DFT results

Au1 Hg1 Ni10 (C2/m) was studied in PBEsol, where its energy of mixing from Ni5Au and Ni5Hg in the Cmmm structure equals 0.450 meV/atom, its Poisson's ratio (Hill average) equals 0.330, its longitudinal speed of sound in a polycrystal equals 5.163 km/s, its transverse speed of sound in a polycrystal equals 2.603 km/s and its elastic Debye temperature equals 383.1 K.